Simulation summary

harmonic transition-state theory on RPBE//rev-vdW-DF2 predicts that the reaction Ru(EtCp)(dmpd)* → Ru(dmpd)* + (EtCp)* on Ru(0001) precovered with 5.0 H per nm² (1.59 nm² cell, dmpd: 2,4-dimethylpentadienyl) (remark: the search may have missed a lower arrangement of the layer; any barrier to entering the layer is left out; DFT didn't follow the whole path; the saddle is mainly another motion than the bond's breaking; may be too fast, as any rise to the separated fragments isn't counted) has a base-10 logarithm of the reaction probability per incident gas molecule at 300 °C, if not blocked by the layer of -21.8. harmonic transition-state theory on RPBE//rev-vdW-DF2 predicts that the surface reaction CO2(a) → CO(a) + O(a) on Mo(110) at a pre-existing CO coverage of 10.7 nm⁻² (periodic surface cell of 1.12 square nanometres) (remark: any barrier to entering the layer is left out; the saddle is mainly another motion than the bond's breaking) has a base-10 logarithm of the reaction probability per incident gas molecule at 300 °C, if not blocked by the layer of -19.6.